DFT results

tetragonal Ba₂FeTaO₆ (barium iron tantalate) (P4/mmm, No. 123) (+3% biaxial strain in the (001) plane) was studied in DFT (PBEsol) (remark: not the ground state), where its density of electronic states g(E) within roughly 0.2 eV on either side of the Fermi level equals 0.229 states/eV per atom, its electron spin polarization in an energy window around EF equals -49.98 % and its highest spin moment of any atom equals 3.644 μ_B.
Within WC, BaZrGe2 (Pmn21) is found to have a density of electronic states g(E) within roughly 0.2 eV on either side of the Fermi level of 0.605 states/eV per atom.
Within DFT (PBEsol), Mn4AuZn3 (P4/mmm) (+1% uniaxial strain along [100]) is found to have a density of electronic states g(E) within roughly 0.2 eV on either side of the Fermi level of 0.641 states/eV per atom, an electron spin polarization in an energy window around EF of -34.41 % and a highest spin moment of any atom of 3.612 μ_B.
A free-standing 2D crystal of SnSeTe was studied in DFT (PBEsol), where its density of electronic states g(E) within roughly 0.2 eV on either side of the Fermi level equals 0.736 states/eV per atom.
monoclinic intermetallic AgIn (C2/m, No. 12) (-3.6% biaxial strain in the (001) plane) was studied in SCAN, where its density of electronic states g(E) within roughly 0.2 eV on either side of the Fermi level equals 0.282 states/eV per atom and its average vF equals 12.71 10⁵ m/s.
tetragonal InBSb₂ (P4̄m2, No. 115) was studied in r2SCAN meta-GGA (remark: doubtful), where its density of electronic states g(E) within roughly 0.2 eV on either side of the Fermi level equals 0.074 states/eV per atom.
tetragonal barium zinc boride (BaZn₂B₂) (I4/mmm, No. 139) was studied in LDA (VWN), where its density of electronic states g(E) within roughly 0.2 eV on either side of the Fermi level equals 0.422 states/eV per atom.
tetragonal intermetallic Fe₂Co₃Ga (P4/mmm, No. 123) (+3% biaxial strain in the (100) plane) was studied in DFT (PBEsol), where its density of electronic states g(E) within roughly 0.2 eV on either side of the Fermi level equals 0.524 states/eV per atom, its electron spin polarization in an energy window around EF equals -30.04 %, its highest spin moment of any atom equals 2.740 μ_B and its ⟨σ∥⟩ (tension positive) equals 7.263 GPa.